First-principles data

formula, system, theory, remark, ²⁹Si isotropic hyperfine coupling constant [MHz], A_dip(²⁹Si) (A∥ = A_iso + 2A_dip) [MHz]
silicon-I, "substitutional chromium, charge -1, spin 3/2, about C3v symmetry, nucleus: Si with 4 Si at 2.32 to 2.36 Å, 3.8 Å from the atom with the most spin, mean of 3 alike", HSE, the isotropic part lacks core polarization, -2.87, 0.25